{"compound": "reaction Ni(tmeda)Cl2(g) + 5 SiH2Cl2(g) → NiSi(s) + tmeda(g) + 4 SiHCl3(g) + 3 H2(g)", "system": "tmeda: tetramethylethylenediamine", "method": "RPBE//rev-vdW-DF2", "remark": "this method missed its lab check, putting depositions too far uphill", "ΔE_rxn (electronic) [eV]": -2.06, "Gibbs free energy of reaction at 200 °C and 1 bar partial pressure of each gas [eV]": -3.29, "Gibbs free energy of reaction at 300 °C and 1 bar partial pressure of each gas [eV]": -3.50, "Gibbs free energy of reaction at 400 °C and 1 bar partial pressure of each gas [eV]": -3.72}
{"compound": "reaction Zr(N(CH3)2)3Cp(g) + 13/2 Al(CH3)3(g) → ZrAl3(s) + 7/2 Al(CH3)2Cp(g) + 3 CH3NCH2(g) + 14 H2(g)", "method": "RPBE//rev-vdW-DF2", "remark": "this method missed its lab check, putting depositions too far uphill", "ΔE_rxn (electronic) [eV]": 10.28, "Gibbs free energy of reaction at 200 °C and 1 bar partial pressure of each gas [eV]": 1.83, "Gibbs free energy of reaction at 300 °C and 1 bar partial pressure of each gas [eV]": 0.55, "Gibbs free energy of reaction at 400 °C and 1 bar partial pressure of each gas [eV]": -0.76}
{"compound": "reaction 31 NiCp(NO)(g) + 31 SiHCl3(g) + 105 H2(g) → Ni31Si12(s) + 31 CpH(g) + 19 SiCl2(g) + 55 HCl(g) + 31 NH3(g) + 31 H2O(g)", "method": "RPBE//rev-vdW-DF2", "remark": "this method missed its lab check, putting depositions too far uphill", "ΔE_rxn (electronic) [eV]": -51.08, "Gibbs free energy of reaction at 200 °C and 1 bar partial pressure of each gas [eV]": -47.77, "Gibbs free energy of reaction at 300 °C and 1 bar partial pressure of each gas [eV]": -50.12, "Gibbs free energy of reaction at 400 °C and 1 bar partial pressure of each gas [eV]": -52.14}
{"compound": "NiCl2(g) + 1/4 Si2H6(g) = Ni(s) + 1/2 SiCl4(g) + 3/4 H2(g)", "method": "r²SCAN+rVV10//rev-vdW-DF2", "remark": "this method missed its lab check, putting depositions too far uphill", "ΔE_rxn (electronic) [eV]": -2.77, "Gibbs free energy of reaction at 200 °C and 1 bar partial pressure of each gas [eV]": -2.48, "Gibbs free energy of reaction at 300 °C and 1 bar partial pressure of each gas [eV]": -2.42, "Gibbs free energy of reaction at 400 °C and 1 bar partial pressure of each gas [eV]": -2.36}
{"compound": "reaction 1/2 Al(C2H5)3(g) + 1/2 [Cu(Me-amd)]2(g) → Cu(s) + 1/2 Al(Me-amd)(C2H5)2(g) + 1/2 HMe-amd(g) + 1/2 C2H4(g)", "system": "HMe-amd: N,N'-dimethylacetamidine, Me-amd: N,N'-dimethylacetamidinate", "method": "rev-vdW-DF2", "remark": "this method missed its lab check, putting depositions too far uphill", "ΔE_rxn (electronic) [eV]": -0.92, "Gibbs free energy of reaction at 200 °C and 1 bar partial pressure of each gas [eV]": -1.35, "Gibbs free energy of reaction at 300 °C and 1 bar partial pressure of each gas [eV]": -1.44, "Gibbs free energy of reaction at 400 °C and 1 bar partial pressure of each gas [eV]": -1.52}
{"compound": "the reaction MoO2(acac)2(g) + 3 Si2H6(g) → Mo(s) + 2 CH2CCHCCH(g) + 6 SiO(g) + 12 H2(g)", "system": "acac: acetylacetonate", "method": "r²SCAN+rVV10//rev-vdW-DF2", "remark": "this method missed its lab check, putting depositions too far uphill", "ΔE_rxn (electronic) [eV]": 19.05, "Gibbs free energy of reaction at 200 °C and 1 bar partial pressure of each gas [eV]": 7.15, "Gibbs free energy of reaction at 300 °C and 1 bar partial pressure of each gas [eV]": 5.00, "Gibbs free energy of reaction at 400 °C and 1 bar partial pressure of each gas [eV]": 2.84}
{"compound": "reaction 2 Ni(EtCp)2(g) + 3 Al(C2H5)3(g) → Ni2Al3(s) + 4 cyclo[C(CHCH3)CHCHCHCH](g) + 9 C2H4(g) + 13/2 H2(g)", "method": "rev-vdW-DF2", "remark": "this method missed its lab check, putting depositions too far uphill", "ΔE_rxn (electronic) [eV]": 7.71, "Gibbs free energy of reaction at 200 °C and 1 bar partial pressure of each gas [eV]": -3.22, "Gibbs free energy of reaction at 300 °C and 1 bar partial pressure of each gas [eV]": -5.11, "Gibbs free energy of reaction at 400 °C and 1 bar partial pressure of each gas [eV]": -7.00}
{"compound": "reaction 5 MoOCl4(g) + 4 Si2Cl6(g) + 17 H2(g) → Mo5Si3(s) + 5 SiCl4(g) + 24 HCl(g) + 5 H2O(g)", "method": "optB88-vdW//rev-vdW-DF2", "remark": "this method missed its lab check, putting depositions too far uphill", "ΔE_rxn (electronic) [eV]": 6.14, "Gibbs free energy of reaction at 200 °C and 1 bar partial pressure of each gas [eV]": 1.06, "Gibbs free energy of reaction at 300 °C and 1 bar partial pressure of each gas [eV]": -0.15, "Gibbs free energy of reaction at 400 °C and 1 bar partial pressure of each gas [eV]": -1.32}